First-principles data

Mn6Ni16As7 [Fm-3m] was studied in r²SCAN+DMFT at 600 K with a fixed double counting, where its relative change in resistivity for a tenfold reduction in the assumed scattering rate equals 15 %, its paramagnetic-state power factor at 600 K from dynamical mean-field theory equals 2.8 μW/(cm K²) and its paramagnetic-state electron thermal conductivity at 600 K from dynamical mean-field theory equals 9.4 W/m-K.
trigonal Y$_2$O$_2$Se [P$\bar{3}$m1, no. 164] was studied in hybrid DFT (HSE06), where its average volume per atom equals 17.2 Å³/atom.
Within Boltzmann equation in r²SCAN+rVV10, orthorhombic CaSn$_2$O$_3$ [Pnma, no. 62] is found to have an off-diagonal share of the lattice thermal conductivity at 300 K from r2SCAN Boltzmann transport of 3.19 %, a lattice thermal conductivity anisotropy ratio κ$_{max}$/κ$_{min}$ at 300 K (BTE, r2SCAN) of 4.17, a smallest eigenvalue of the κ$_L$ tensor at 300 K (r2SCAN-BTE) of 2.44 W/m-K, an average relative linewidth ⟨Γ/ω⟩ at 300 K from the r2SCAN phonon Boltzmann equation of 2.18 % and an average lattice thermal conductivity at 300 K (r2SCAN+rVV10) of 5.97 W/m-K.
Ca(N3)2 [Fddd] was studied in B3LYP, where its net magnetization equals 0.00 μB/atom.
CdIn2GeAs4 [I-42m] was studied in hybrid DFT (HSE06), where its calculated E$_g$^dir equals 0.47 eV.
orthorhombic AgZnGaTe$_3$ [C222$_1$, no. 20] (temperature: 300) was studied in DFT (PBEsol), where its phonon thermal conductivity κ$_{ph}$ in the best heat-conducting direction at 300 K (Boltzmann transport, PBEsol functional) equals 3.94 W/m-K, its average lattice thermal conductivity of the isotopically pure crystal at 300 K (BTE, PBEsol) equals 3.65 W/m-K, its τ$_{4ph}$⁻¹/τ$_{tot}$⁻¹ of heat-carrying modes (300 K, BTE, PBEsol) equals 19.5 %, its phonon mean free path at 50% cumulative lattice thermal conductivity at 300 K (BTE, PBEsol) equals 154.7 nm, its a-axis lattice thermal conductivity at 300 K (BTE, PBEsol) equals 3.11 W/m-K and its BTE-calculated LTC parallel to the b axis at 300 K using the PBEsol functional equals 3.82 W/m-K.
monoclinic K$_2$Sb$_3$S$_6$ [C2/m, no. 12] was studied in r²SCAN+rVV10, from the Fermi surface, where its mean plasma energy ħω_p equals 1.78 eV.
Within r²SCAN+DMFT at 600 K with a fixed double counting, MnCo5Ga4 [P4/mmm] is found to have a relative change in resistivity for a tenfold reduction in the assumed scattering rate of 45 %, a paramagnetic-state power factor at 600 K from dynamical mean-field theory of 4.5 μW/(cm K²) and a paramagnetic-state electron thermal conductivity at 600 K from dynamical mean-field theory of 16.2 W/m-K.